{"compound": "clean GaAs(110) surface", "system": "etch step CH3F(g) → CH3 (on 1 As) + F (on 1 Ga) (CH3F breaking its C-F bond), 1.35 nm² slab model", "method": "r2SCAN+rVV10", "remark": "charges from the smooth valence density", "net Bader charge on the atoms originating from the gas at the transition state [e]": -0.24, "net Bader charge on the atoms originating from the gas, with the products adsorbed [e]": -0.87}
{"compound": "amorphous-phase Al2O3 with a clean, unfunctionalized surface", "system": "etch step COF2(g) → COF (on 1 Al and 1 O) + F (on 1 Al), with the surface's O-Al parted (COF2 breaking its C-F bond), 1.11 nm² slab model", "method": "r2SCAN+rVV10", "remark": "one patch of a glass that a learned potential made; charges from the smooth valence density", "net Bader charge on the atoms originating from the gas, with the products adsorbed [e]": -0.36}
{"compound": "pristine GaP(110)", "system": "reaction PH2C(CH3)3(g) → PHC(CH3)3* + H* (dissociative adsorption; PHC(CH3)3 goes to the Ga atom and H to the P atom) at two bonded surface atoms (bare Ga and bare P), lateral cell size 1.25 nm²", "method": "r2SCAN+rVV10", "remark": "charges from the smooth valence density", "net Bader charge on the gas-derived atoms at the transition state [e]": -0.08, "net Bader charge on the gas-derived atoms with the products adsorbed [e]": -0.65}
{"compound": "bare (10-10)-oriented wurtzite ZnO surface", "system": "etch step SF4(g) → F (on 2 Zn) + SF3 (on 1 O) (SF4 breaking its S-F bond), 1.34 nm² slab model", "method": "r2SCAN+rVV10", "remark": "charges from the smooth valence density", "net Bader charge on the atoms originating from the gas, with the products adsorbed [e]": -0.28}